Computed values

## NaCl-type GaTe, (110) facet, 8.2 Å thick film
DFT (LDA) results
remark: doubtful: it includes the strain energy of another functional's geometry
surface energy per unit area: 0.52 J/m2

## Ru₃Ir (P6₃/mmc), copper on the ruthenium site, substituted fraction x = 1/18
DFT-r2SCAN results
lattice parameter a: 5.413 Å
unit cell dimension c: 4.289 Å
mean dopant-site bond length (CN = 12): 2.683 Å
volume change per atom: -0.362 %